With PBEsol, we obtain for C15 V2Ta (uniaxial strain ε = +1% along [001]) (remark: without LO-TO splitting) an ω_max(Γ) of 371 cm⁻¹. With PBE, we obtain for SrCu2O2 (I41/amd) (remark: without LO-TO splitting) an ω_max(Γ) of 579 cm⁻¹.